DFT results

formula  case  functional  remark  quadrupole coupling C_Q of ¹⁷O [MHz]
amorphous InGaZnO4  O atom (bonded to 1 Ga and 3 Zn at 1.84 to 2.22 Å), sample 5, generated by quenching, no defect introduced  r2SCAN with semicore states  such values missed their lab check; a learned potential made the glass  -2.29